* Ti3Mn2 [I4/mmm, tetragonal]: r²SCAN B_0 114 GPa
* Tl2AgAuCl4 [P4_2/mcm, tetragonal]: r2SCAN+rVV10 B_0 28 GPa
* orthorhombic silicon diphosphide [Pnma, orthorhombic]: r2SCAN+rVV10 B_0 32 GPa; vs observed: SiP2 (phase not stated): bulk modulus 128.4 GPa (298 K)
* CoB (cobalt monoboride) [Pnma, orthorhombic]: GGA-PBE B_0 305 GPa
* NaTaO3 (sodium tantalate) [R3c, rhombohedral]: r²SCAN B_0 141 GPa
* YAu2Si2 [I4/mmm], no spin: r²SCAN B_0 127 GPa
* wurtzite-derived Mg2SbN3: r²SCAN B_0 125 GPa
* YNO4 [I4_1/amd, tetragonal]: r²SCAN B_0 130 GPa
* Ba2Pd4Ag3In3 [Pmm2, orthorhombic]: r²SCAN B_0 72 GPa
* WNi2Ir [Cmcm]: r²SCAN B_0 298 GPa
* Y5Mg3 [Im-3m]: GGA-PBE B_0 40 GPa
* GdRh [Pm-3m, cubic]: GGA-PBE B_0 104 GPa